DFT results

- amorphous Ga-Zn oxide (Ga:Zn = 5:1), Ga atom (bonded to 5 O at 1.90 to 1.95 Å), defect-free, quenched sample 5: HSE06 on r2SCAN geometries (remark: such values missed their lab check; a learned potential made the glass) ⁷¹Ga quadrupolar coupling constant C_Q 18.4 MHz